DFT results

SG4 predicts that CaMg5As4 [P-3m1] (remark: doubtful) has a mean electronic relative permittivity of 10.35 and a long-wavelength refractive index (mean over directions) of 3.217.
PBEsol gives La3GaAl4O12 [Cm] a mean electronic relative permittivity of 3.764 and a long-wavelength refractive index (mean over directions) of 1.940.